Formula & System & Theory & Remark & Activation barrier relative to the adsorbed reactant [eV] \\
\hline
the reaction Mo(C2H5)F* → Mo(C2H5)* + F* on Mo(110) & - & RPBE//rev-vdW-DF2 & - & 0.69 \\
decomposition of adsorbed SiOC(CF3)(CHC(CF3)(O)) to adsorbed hexafluoroacetylacetonate and an adsorbed silicon atom on Rh(111) & hfac: hexafluoroacetylacetonate & r2SCAN+rVV10//rev-vdW-DF2 & the same calculation in rev-vdW-DF2 missed its lab check; the slab's lower magnetic state isn't used & 0.80 \\